formula; system; method; remark; result
free-standing (001) slab of monoclinic (P21/c) Hf0.5Zr0.5O2 with 6 cation layers; Hf and Zr in alternate planes, 2×1 cell, bare, doped with 1 La for Hf and 1 interstitial H per 53 Å² cell, dopants in the outermost cation layer at the face with the lower vacuum level before doping; r²SCAN+rVV10; not checked against measurements; "mean effective coordination number (ECoN) of La 5.7; average La bond length 2.447 angstrom; average net Bader charge per La atom 2.22 e; shortest La–H distance 2.98 angstrom; mean bond-vector change far from the dopant atoms 0.03 angstrom"
a free-standing (001) film of 6 cation layers cut from antipolar orthorhombic (Pbca) ZrO2; indexed on a 10.1 × 5.3 × 5.1 Å cell, bare, doped with 2 La for Zr and 1 O vacancy per 53 Å² cell, dopants in the middle layers; r²SCAN+rVV10; "not checked against measurements; the doped film is only metastable"; "mean effective coordination number (ECoN) of La 7.55; average La bond length 2.462 angstrom; average net Bader charge per La atom 2.15 e; nearest-neighbor La–La distance 4.87 angstrom; minimum La–oxygen vacancy separation 1.79 angstrom; mean bond-vector change far from the dopant atoms 0.08 angstrom"
unsupported (101) thin film of I41/amd anatase TiO2 with a thickness of 6 metal-atom layers; 2×1, no adsorbates, 2 La_Ti + 1 V_O / 39 Å², dopants in the outermost cation layer; r²SCAN+rVV10; not checked against measurements; "mean effective coordination number (ECoN) of La 5.65; average La bond length 2.454 angstrom; average net Bader charge per La atom 2.18 e; nearest-neighbor La–La distance 3.80 angstrom; minimum La–oxygen vacancy separation 0.39 angstrom; mean bond-vector change far from the dopant atoms 0.02 angstrom"